Computed values

amorphous Si3N4 with surface densities of 4.3 NH2 and 4.3 NH per nm², reaction [C5HF6O2]* + Hf(NMe2)4 → NMe2* + [C5HF6O2]Hf(NMe2)3 (Hf(NMe2)4 = tetrakis(dimethylamido)hafnium) at a full inhibitor layer of hexafluoroacetylacetone (enol) (bound by Hhfac + NH2* → C5HO2F6* + NH3; 1.7 per nm²), less one molecule per cell,, 1.16 nm² supercell, gas pressure 10 Pa by transition-state theory on optB88-vdW//r2SCAN+rVV10 (remark: not checked against measurements; from a constrained structure, not a true saddle; its edge-sharing tetrahedra may be unusually reactive; one patch of a glass that a learned potential made; the slab has a lower form; with estimated vibrations) → log10 of the site-normalized net reaction rate in s⁻¹ at 150 °C, with competing channels neglected -20.2, log10 of the site-normalized net reaction rate in s⁻¹ at 250 °C, with competing channels neglected -17.1, log10 of the site-normalized net reaction rate in s⁻¹ at 350 °C, with competing channels neglected -15.1
a-Al2O3 with an OH site density of 7.2 sites/nm², reaction Ru(cymene)(chd) → Ru(cymene)* + chd (Ru(cymene)(chd) = (1,3-cyclohexadiene)(p-cymene)ruthenium), 1.11 nm² supercell, gas pressure 10 Pa by transition-state theory on rev-vdW-DF2//r2SCAN+rVV10 (remark: this method missed its lab check on sticking probabilities; a lower path may exist; crowded by its periodic images; includes a surface proton's move; one patch of a glass that a learned potential made; other bonds change too; the adsorbed product is no minimum; the products lie above the transition state; the saddle may be that of another motion; the slab has a lower form; with estimated vibrations) → log10 of the site-normalized net reaction rate in s⁻¹ at 150 °C, with competing channels neglected -31.2, log10 of the site-normalized net reaction rate in s⁻¹ at 250 °C, with competing channels neglected -25.3, log10 of the site-normalized net reaction rate in s⁻¹ at 350 °C, with competing channels neglected -21.2, log10 of the site-normalized net reaction rate in s⁻¹ at 450 °C, with competing channels neglected -18.3